DFT results

optB88-vdW//rev-vdW-DF2 predicts that the reaction Ru(C2H5)Cp(CO)2* + O* → Ru(C2H4)Cp(CO)2* + OH* on Ru(0001) precovered with 5.0 O per nm² (1.59 nm² cell) (remark: the same calculation in rev-vdW-DF2 missed its lab check on clean surfaces' barriers; the clean surface's cell may differ in width) has an energy of the transition state less that on the clean surface, both relative to the gas of 1.12 eV.

r²SCAN+rVV10//rev-vdW-DF2 gives the reaction H2* → 2 H* on Mo(110) precovered with 1.1 C6H6 per nm² (1.75 nm² cell) (remark: the same calculation in rev-vdW-DF2 missed its lab check on clean surfaces' barriers; the clean surface's cell may differ in width) an energy of the transition state less that on the clean surface, both relative to the gas of 0.04 eV.